{"compound": "tetragonal ordered Hf₀.₅Ti₀.₅N", "space_group": "P4/mmm", "system": "C_{N} (next to 2 Hf and 4 Ti), 1-in-16 replacement", "method": "PBEsol", "lattice constant a [Å]": 3.099, "lattice constant c [Å]": 4.378, "mean distance from the doped site to its 6 nearest neighbours [Å]": 2.160, "change in volume per atom [%]": 0.423}
{"compound": "LaAl2Pb2", "space_group": "P-3m1", "system": "(10-11) surface, 7.3 Å film", "method": "SevenNet-0 (machine-learned potential)", "surface energy [J/m²]": 0.36}
{"compound": "InB2N3", "space_group": "P63/mcm", "system": "Be substituting for B, 1 in 12", "method": "LDA", "remark": "doubtful", "net spin moment of the cell [μB]": 0.329, "largest spin moment on one atom [μB]": 0.029}
{"compound": "triclinic ordered Sn₀.₂₅Si₀.₂₅Ge₀.₅", "space_group": "P1", "system": "Vac_{Sn}× (site 3 of 3), 24-atom supercell, referenced to the pure elements", "method": "PBE", "remark": "doubtful", "defect formation energy [eV]": 2.12}